Simulation summary

crystal & system & theory & remark & result \\
\hline
chlorinated α-Al2O3(0001), with 5.1 terminal Cl and 5.1 bridging OH per nm² & etch step *AlCl + HF(g) → *AlCl-F + H (on 1 O) (HF splitting its H-F bond), 1.37 nm² cell & HSE06-D3(BJ)//r²SCAN+rVV10 & the saddle may be that of another motion & calculated band gap of the thin slab at the transition state, including surface states 6.60 eV \\
(101) surface of α-cristobalite SiO$_2$ with 4.9 Q³ silanols per nm² & reaction O-Si(NMe2)3* + NH3 → O-Si(NH2)(NMe2)2* + HNMe2 (co-reactant's ligand exchange; following O-H* + Si(NMe2)4 → O-Si(NMe2)3* + HNMe2; the grafted Si is bonded to one O of the surface), simulation cell of area 1.63 nm² & r²SCAN+rVV10 & - & calculated HOMO–LUMO gap of the thin slab before reaction (including surface states) 4.49 eV; calculated thin-slab band gap including surface states at the transition state 4.02 eV; calculated thin-slab E$_g$ including surface states after reaction and desorption of any gaseous byproduct 4.44 eV \\